Simulation summary

* hexagonal Re (space group P6<sub>3</sub>/mmc), Os_Re at the (0001) I2 stacking fault: PBEsol on r2SCAN geometries (remark: not checked against measurements) E<sub>seg</sub> at the site nearest the fault plane, negative for binding 0.179 eV, segregation energy at the lowest-energy site near the fault (negative = bound) -0.005 eV
* Pt (space group Fm-3m), Si on Pt's site at the intrinsic stacking fault on (111): RPBE on r2SCAN geometries (remark: not checked against measurements; a lower structure may be missing) E<sub>seg</sub> at the site nearest the fault plane, negative for binding -0.058 eV